formula	symmetry	case	theory	remark	true stress σ at a tensile strain of 5% [GPa]	true stress σ at a tensile strain of 7.5% [GPa]	true stress σ at a tensile strain of 10% [GPa]	true stress σ at a tensile strain of 12.5% [GPa]	true stress σ at a tensile strain of 15% [GPa]	true stress σ at a tensile strain of 17.5% [GPa]
ruthenium metal	Fm-3m	[111] tensile test at a constant confining pressure of 4 GPa, other stresses relaxed, stress and strain measured from the hydrostatically compressed state	GGA-PBEsol	past the first instability in r2SCAN	28.1	38.5	46.5	52.1	55.7	57.4